Within r2SCAN+rVV10, HfI4 adsorbed on clean (100)-oriented TiN surface (1.16 nm² supercell) is found to have a closest Hf···N contact, Hf of the molecule to N of the surface of 2.04 Å, a closest I···Ti contact, I of the molecule to Ti of the surface of 2.97 Å, a max. Δd/d_0 of the molecule's Hf-I bonds on adsorption of 6 % and a q_Bader of the adsorbed molecule of -0.48 e.
Within r2SCAN+rVV10, Hf(NO3)4 adsorbed on AlN(0001) with three NH₂ and one NH₃ per four surface Al atoms (1.00 nm² supercell) (remark: the adsorbed molecule has a nearly broken bond; the polar slab has an unscreened field) is found to have a closest Hf···N contact, Hf of the molecule to N of the surface of 2.34 Å, a closest O···H contact, O of the molecule to H of the surface of 1.73 Å, a max. Δd/d_0 of the molecule's Hf-O bonds on adsorption of 96 % and a q_Bader of the adsorbed molecule of -0.34 e.